Formula & Symmetry & Functional & Result \\
\hline
(01$\bar{1}$1) Al2 Zn1 surface & #164 & r2SCAN meta-GGA & surface energy 0.79 J/m2 \\
B1 Nb1 W1 & #63 & DFT (PBEsol) & shear modulus 180 GPa; Young's modulus 450 GPa \\
Ga5As3Te3 & Cm & r2SCAN meta-GGA & shear modulus 33 GPa; Young's modulus 80 GPa \\
Pt3 Se8 Ta2 & #55 & phonons at Γ and the response to a field (r2SCAN) & static permittivity, as AMSET was given it 14.2; polar phonon's effective energy 11 meV \\